Calculations on chlorine on Ni sites in the NiAl(110) / Si-terminated 3C-SiC(111) coincidence interface (interfacial solute density of one atom per 1.16 nm², 10:14 surface cells in coincidence at 10.9°, SiC side strained by 1.4% and -0.6%) with r2SCAN meta-GGA (remark: this method missed its lab check; an idealized interface, with no sites tried inside the SiC) yield a Rice-Wang change in the work of separation per solute atom (negative if embrittling) (solute on the NiAl fracture surface) of -2.28 eV and a change in the work of separation per area (solute on the NiAl fracture surface) of -0.32 J/m².

With PBEsol on rescaled r²SCAN geometries, we obtain for an isolated [100] nanowire with a diameter of 0.59 nm, made of TiN (space group No. 225) (Ti6N6 per period, 12 atoms in total) a density of states at the Fermi level of 0.465 states/(eV atom).

With ωB97M-V//ωB97X-D3(BJ), we obtain for the gas-phase electron-impact dissociative ionization SiF2Cl2 + e⁻ → Cl⁺ + SiF2Cl + 2e⁻ (remark: not checked against measurements) a thermochemical threshold energy at 0 K of 17.98 eV.

Calculations on a neutral Ni atom interacting with a neutral La atom in vacuum (lowest state identified, atoms colliding head-on, vs. initial relative kinetic energy) with scalar-relativistic ωB97M-V (remark: not checked against measurements) yield a distance of closest approach (at 1000 eV) of 0.635 Å and a distance of closest approach (at 3000 eV) of 0.4554 Å.

Calculations on one impact of a neutral 25 eV Ar atom on Cl-terminated Si(100)-(2×1) (one Cl per dimer atom) (incident along the normal, on a line that passes 0.51 Å from Cl 1.9 Å above the top and 0.27 Å from Si at the top, slab at 0 K, depths below the host's highest atom, negative above it) with r²SCAN molecular dynamics (remark: one trajectory, not a mean) yield a gain in potential energy (at 1.2 fs) of -0.01 eV, a gain in potential energy (at 7.1 fs) of 0.08 eV, a gain in potential energy (at 13.1 fs) of 1.13 eV, a gain in potential energy (at 19.4 fs) of 6.95 eV, a gain in potential energy (at 24.1 fs) of 12.24 eV and a gain in potential energy (at 29.8 fs) of 8.91 eV.

Calculations on the reaction P=O + HF → P(F)-OH of one molecule with one P=O bond in Si32P4O74 model of phosphosilicate glass with one phosphorus atom per eight silicon atoms (at a 1.45 Å bond chosen as representative, where the P under attack has four O neighbors at 1.45, 1.57, 1.57 and 1.58 Å and the O of the double bond is bonded to 1 P) with PBE0-D3(BJ) on r²SCAN+rVV10 geometries (remark: barely checked against measurements; the glass is a bond-switching model; probably about 0.2 eV too low, to judge by coupled cluster on molecules) yield a transition-state energy (relative to the free gas and the empty glass) of 0.64 eV and an activation barrier (from the molecule's lowest state beside the bond) of 1.33 eV.

Calculations on polar orthorhombic Hf0.5Zr0.5O2 (space group 29) with cation-site Sc at 18.8% and compensating O vacancies on 4.69% of the O sublattice (cell and ions relaxed to zero stress, single Hf13Zr13Sc6O61 SQS cell, single-domain state, 1 along the long axis, 3 along P measured from the fluorite phase) with r²SCAN+rVV10 (remark: the polar phase is strongly distorted; a more distorted form of the stress-free polar phase is lower) yield a clamped-ion elastic constant C33 of 450 GPa.

With r2SCAN meta-GGA, we obtain for interstitial C at the coincidence interface of C54 TiSi2(001) with Ta-terminated WC-type TaN(0001) (interfacial area of 1.38 nm² per solute, 7:19 surface-cell matching, rotated 4.2°, strains of -1.2% and -1.8% applied to TaN, a the shortest and c the longest lattice axis) (remark: not checked against measurements; an idealized interface, with no sites tried inside the TaN; the host has moments that may be an artifact; the conductor would break within itself first) a free-surface segregation energy from an interstitial site in bulk TiSi2 (negative if bound) (solute on the TaN fracture surface) of -2.29 eV.

Calculations on (cyclopentadienyl)tris(dimethylamido)hafnium adsorbed on a full inhibitor layer of C6H6 (bound by C6H6 → C6H6*; 2.5 per nm²), less one molecule per cell, on clean ruthenium (0001) surface (1.57 nm² periodic slab model) with r²SCAN+rVV10 (remark: not checked against measurements) yield a molecular adsorption energy (negative if bound) of -1.54 eV.

Calculations on HfCl4 adsorbed on a full inhibitor layer of CF3COOH (bound by CF3COOH → C2O2F3* + ½ H2; 6.1 per nm²) on clean copper (111) surface (1.48 nm² periodic slab, gas held at 10 Pa) with transition-state theory on optB88-vdW//r²SCAN+rVV10 (remark: not checked against measurements; with estimated vibrations) yield a log10 of the equilibrium fractional coverage by the intact molecule, ignoring reactions (250 °C) of -8.7.

With PBEsol on rescaled r²SCAN geometries, we obtain for an isolated [110] nanowire with a diameter of 0.66 nm, made of Al (space group No. 225) (6 atoms/cell, 300 K, I ∥ wire axis) (remark: not checked against measurements) a ballistic conductance (Fermi level shifted by -0.2 eV) of 7.05 G₀, a ballistic conductance (Fermi level shifted by -0.1 eV) of 8.40 G₀, a ballistic conductance (Fermi level shifted by +0.1 eV) of 9.97 G₀ and a ballistic conductance (Fermi level shifted by +0.2 eV) of 9.35 G₀.

With ωB97X-D3(BJ), we obtain for gaseous C6H5NHSiH2OSiH2OSiH2OH a dipole moment of 2.13 D.

With rev-vdW-DF2, we obtain for the reaction Mo(cyclo[CCHCHCHCH])CpCl2* → MoCpCl2* + cyclo[CCHCHCHCH]* on Mo(110) (remark: this method missed its lab check) an activation barrier from the adsorbed reactant of 1.00 eV.

With scalar-relativistic r²SCAN, we obtain for an isolated pair of neutral Y and Mo atoms (lowest electronic state found, the interaction energy over the bare nuclei's repulsion) (remark: not checked against measurements) a screening function (0.7 Å apart) of 0.0239, a screening function (0.8 Å apart) of 0.0169, a screening function (0.9 Å apart) of 0.0118, a screening function (1 Å apart) of 0.00815, a screening function (1.1 Å apart) of 0.00558 and a screening function (1.2 Å apart) of 0.00381.

With HSE06 ΔSCF on r²SCAN geometries, we obtain for the O atom (of those within 4 Å) whose 1s level changes most at interstitial H (charge -1) in amorphous In-Ga-Zn-O (In:Ga:Zn = 2:2:1) (remark: not checked against measurements; a learned potential made the glass; some sites aren't minima in HSE06; some sites include a lasting rearrangement of the glass; most sites probably have a lower form) a scatter (1σ) of the core-level O 1s binding-energy shift (over 32 sites) of 0.46 eV.

Calculations on the reaction N-H* + N-Hf(NH2)3* → (N)2Hf(NH2)2* + NH3 (condensation; following N-H* + HfCl4 → N-HfCl3* + HCl and then N-HfCl3* + NH3 → N-HfCl2(NH2)* + HCl and then N-HfCl2(NH2)* + NH3 → N-HfCl(NH2)2* + HCl and then N-HfCl(NH2)2* + NH3 → N-Hf(NH2)3* + HCl; the grafted Hf is bonded to one N and two NH2 of the surface) on β-Si3N4(0001) with 6.0 surface NH2 and 6.0 surface NH species per square nanometre (1.50 nm² simulation cell) with transition-state theory on r²SCAN+rVV10 (remark: not checked against measurements) yield a log10 of the rate constant of crossing the barrier in s⁻¹ (100 °C) of 10.5, a log10 of the rate constant of crossing the barrier in s⁻¹ (200 °C) of 11.0, a log10 of the rate constant of crossing the barrier in s⁻¹ (300 °C) of 11.4 and a log10 of the rate constant of crossing the barrier in s⁻¹ (400 °C) of 11.6.

Calculations on interstitial H near the a-Al2O3/a-SiO2 interface (distance to interface 1 = 5.1 Å, in a-SiO2, CN(O) = 1 at q = +1, CN(Si) = 1 at q = -1) with r2SCAN meta-GGA (remark: one site in one model; its depth differs with its charge; the same calculation in HSE06 missed its lab check) yield an effective correlation energy U (charge 0) of -2.51 eV.

With HSE06 on r²SCAN geometries, we obtain for a Zn atom (neighbours O at 1.90, 1.95, 2.02 and 2.41 Å; nearest metal Zn at 2.74 Å; 3.15 Å from the defect) at an O vacancy holding one H (charge 0; as H on metal; the missing O was bonded to 4 Zn; nearest metals Zn at 1.5 Å, Zn at 2.3 Å, Zn at 2.9 Å, Zn at 3.1 Å and Zn at 3.2 Å) in amorphous In-Ga-Zn oxide (In:Ga:Zn = 1:1:4) (remark: not checked against measurements; a learned potential made the glass; it may ionize in a larger cell; the isotropic part lacks core polarization; this form is never the stable one in HSE06) an isotropic ⁶⁷Zn hyperfine coupling of 37.8 MHz, a principal ⁶⁷Zn hyperfine value (smallest in size) of 33.7 MHz, a principal ⁶⁷Zn hyperfine value (middle in size) of 37.8 MHz and a principal ⁶⁷Zn hyperfine value (largest in size) of 42.0 MHz.

With LAK ΔSCF on r²SCAN geometries, we obtain for an O atom (neighbours Ga at 1.81 Å (which has 4 O), Ga at 1.86 Å (4 O), In at 2.23 Å (6 O); 2.62 Å from the defect) at an O vacancy (charge +2; the missing O was bonded to 1 In, 1 Ga and 2 Zn; nearest metals Zn at 1.9 Å, Ga at 2.1 Å, Zn at 2.5 Å, In at 3.0 Å and Ga at 3.1 Å) in amorphous form of InGaZnO4 (remark: not checked against measurements; a learned potential made the glass; without the cell's charged background, about 0.2 eV higher per unit of positive charge) a core-level O 1s binding-energy shift (relative to its element's mean in the defect-free film) of 0.58 eV.

With r²SCAN+rVV10, we obtain for the reaction Hf(OiPr)4 → Hf(OiPr)3* + OiPr* (Hf(OiPr)4 = tetraisopropoxohafnium) on a-Al2O3 (7.2 OH/nm²) (2.22 nm² periodic slab model) (remark: not checked against measurements; one patch of a glass that a learned potential made; other bonds change too; the slab has a lower form) a reaction energy (from the separated reactants to the adsorbed products) of -2.99 eV.

Calculations on an In atom (bonded to 6 O; 3.99 Å from the defect) at an O vacancy (charge +2; the missing O was bonded to 3 In and 1 Zn; nearest metals In at 2.4 Å, In at 2.5 Å, Zn at 2.7 Å, In at 2.9 Å and Zn at 3.1 Å) in amorphous In-Ga-Zn-O (In:Ga:Zn = 5:1:6) with r2SCAN meta-GGA (remark: such values missed their lab check, which had only other elements; a learned potential made the glass; the sign means little, as η is near 1) yield a quadrupole coupling C_Q of ¹¹⁵In of -160 MHz and a field-gradient asymmetry η of 0.90.

Calculations on the reaction Zn(HCOO)* + HCOOH(g) → Zn(HCOO)2* + H* (on O) at a top Zn atom (originally bonded to 3 O) on clean wurtzite ZnO(10-10) surface (in-plane supercell area: 1.34 nm2) with rev-vdW-DF2//r²SCAN+rVV10 (remark: not checked against measurements; a state may be metastable) yield a reaction energy of the ligand's uptake of -1.44 eV.

Calculations on an In atom (bonded to 3 C, and to O of the surface) of intact adsorbed InMe3 on α-cristobalite SiO2(101) with 4.9 single silanols per nm² (coverage 0.61 per nm²) with r²SCAN ΔSCF on r²SCAN+rVV10 geometries (remark: not checked against measurements) yield a core-level In 3d5/2 binding-energy shift (relative to In bonded to 3 C in gaseous InMe3) of -1.01 eV, an initial-state part of the In 3d5/2 shift (relative to In bonded to 3 C in gaseous InMe3) of -0.26 eV and a final-state (screening) part of the In 3d5/2 shift (relative to In bonded to 3 C in gaseous InMe3) of -0.75 eV.

With scalar-relativistic ωB97M-V, we obtain for an isolated pair of neutral Mn and Br atoms (lowest electronic state found, classical scattering by the repulsive part of the potential, by centre-of-mass energy) (remark: not checked against measurements) a momentum-transfer cross section (at 100 eV) of 3.87 Å², a momentum-transfer cross section (at 300 eV) of 2.39 Å², a momentum-transfer cross section (at 1000 eV) of 1.26 Å² and a momentum-transfer cross section (at 3000 eV) of 0.624 Å².